Calculated properties

| Compound | System | Method | ZPE correction to ΔE_rxn (product relative to separated reactants) [eV] |
|---|---|---|---|
| Si(100) (clean, p(2×2), buckled dimers) | etch step XeF2(g) → 2 F (each on 1 Si) + Xe (near the surface, with no covalent bond to it) (XeF2 breaking its Xe-F bond), supercell cross-section 1.18 nm² | r²SCAN+rVV10 | 0.04 |